Computed values

Compound & Symmetry & Method & Result \\
\hline
LaAu2AlSi & P4/nmm & r2SCAN & theoretical energy gap 0.00 eV \\
samarium oxide (Sm$_2$O$_3$) & #12 & r2SCAN & elastic modulus c$_{44}$ 35.5 GPa; elastic modulus c$_{55}$ 66.8 GPa; elastic modulus c$_{66}$ 88.0 GPa; elastic modulus c$_{15}$ 20.3 GPa; elastic modulus c$_{25}$ 18.8 GPa; elastic modulus c$_{35}$ -2.8 GPa \\
Mg2RhAu & Fm-3m & r2SCAN & ΔE$_f$ -0.56 eV per atom \\
In$_4$Ag$_6$Ba & #174 & r2SCAN & average volume per atom 22.7 A^3/atom \\
Sn$_2$MgO$_3$ & #62 & r2SCAN shifted to the HSE06 gap & theoretical onset energy in excess of the band gap E$_g$ 0.41 eV; optical absorption edge at 10 μm⁻¹ (direct transitions only) 2.61 eV; ideal solar cell efficiency η (thickness L = 0.5 μm, direct absorption) 16.5 % \\
Ac$_2$C$_2$I & #15 & r2SCAN+rVV10 & N_6d(E$_F$) of Ac in states/(eV·Ac atom) 0.42; N_5f(E$_F$) of Ac in states/(eV·Ac atom) 0.10; N_2p(E$_F$) of C in states/(eV·C atom) 0.29; N_5p(E$_F$) of I in states/(eV·I atom) 0.018 \\
LiKCs$_2$Te$_2$ & #72 & r2SCAN+rVV10 & VB1–VB2 splitting 0.00 eV \\
CaGeTe$_2$ & #166 & r2SCAN+rVV10 shifted to the HSE06 gap & refractive index at 589 nm (E ⊥ c) 4.73; refractive index at 589 nm for light polarized along c 4.00 \\
Hg2IBr3 & Pmm2 & HSE06 & theoretical lowest direct bandgap 1.96 eV; theoretical E$_g$^SOC 1.75 eV; theoretical smallest same-k valence-to-conduction gap with SOC 1.75 eV \\
Ir$_2$TaTi$_5$ & #115 & r2SCAN & ħω_p 2.73 eV; root-mean-square Fermi velocity 2.27 ×10⁵ m/s; figure of merit ρ$_{0λ}$ 16.8 ×10⁻¹⁶ Ω m²; minimum unscreened plasma frequency 2.36 eV; ħω_p (max) 2.89 eV; ρ$_{0λ}$ along the best axis 15.2 ×10⁻¹⁶ Ω m² \\
MgSn4 & P21/c & r2SCAN & reflectance at 450 nm 65 %; reflectance at 550 nm 69 %; reflectance at 633 nm 67 %; reflectance at 650 nm 67 % \\
Dy2Ni2In & Cmmm & r2SCAN & ratio of absorption cross-section to particle volume for a small sphere suspended in water at wavelengths of 400 to 700 nm 19 μm²/μm³; ratio of absorption cross-section to particle volume for a small sphere suspended in water at wavelengths of 700 to 1350 nm 5.8 μm²/μm³ \\